WC predicts that a neutral N-on-Al antisite (next to 4 P) in Ga3Al2NP4 (Cm) (30-atom cell, from the pure elements) (remark: doubtful: it includes the strain energy of another functional's geometry) has a formation energy of 3.5 eV. RPBE predicts that a neutral bismuth-on-aluminum antisite in InAlAsBi (Pmm2) (32-atom cell, from the pure elements) (remark: doubtful: it includes the strain energy of another functional's geometry) has a formation energy of 1.5 eV. PET-OMat-S (machine-learned potential) predicts that a neutral S vacancy in HgZnSSe (R3m) (28-atom cell, from the pure elements) has a formation energy of 1.4 eV. MACE-MPA-0 (machine-learned potential) gives neutral antisite Se on the W sublattice (Se(W)) in trigonal WMoSeTe3 (P3m1, #156) (24-atom cell, from the pure elements) (remark: doubtful: it includes the strain energy of another functional's geometry) a formation energy of 2.4 eV. DFT (PBE) predicts that a neutral missing Cu atom (v(Cu)) in hexagonal strontium copper phosphide SrCuP (P63/mmc, #194) (24-atom cell, from the pure elements) (remark: doubtful: it includes the strain energy of another functional's geometry) has a formation energy of 0.6 eV. DFT (PBEsol) predicts that a neutral missing H atom (v(H)) in monoclinic sodium hydrogen sulfide (P21/m, #11) (36-atom cell, from the pure elements) has a formation energy of 1.7 eV. r2SCAN+rVV10 predicts that a neutral missing Ga atom (v(Ga)) (site 1 of 8) in trigonal ordered GaSe0.625S0.375 (P3m1, #156) (48-atom cell, from the pure elements) has a formation energy of 3.6 eV. vdW-DF-cx predicts that neutral antisite Te on the S sublattice (Te(S)) in rhombohedral CuGaSTe (R3m, #160) (28-atom cell, from the pure elements) (remark: doubtful: it includes the strain energy of another functional's geometry) has a formation energy of 1.2 eV. BLYP gives a neutral La self-interstitial (La(i)) in tetragonal lanthanum platinum silicide LaPt2Si2 (I4/mmm, #139) (25-atom cell, from the pure elements) (remark: doubtful: it includes the strain energy of another functional's geometry) a formation energy of 7.8 eV. r2SCAN+rVV10 gives a neutral H interstitial (H(i)) in zirconium carbosulfide MAX phase (32-atom cell, from the pure elements) (remark: doubtful: it includes the strain energy of another functional's geometry) a formation energy of 1.2 eV. PET-MAD-S 1.6 (machine-learned potential) predicts that a neutral F interstitial (F(i)) in orthorhombic ordered InP0.25As0.75 (Pmm2, #25) (32-atom cell, from the pure elements) has a formation energy of -2.5 eV. RPBE gives a neutral missing Ge atom (v(Ge)) (next to 2 C and 2 Ge) in tetragonal Ge3C (P-4m2, #115) (32-atom cell, Ge-rich) (remark: doubtful: it includes the strain energy of another functional's geometry) a formation energy of 0.5 eV.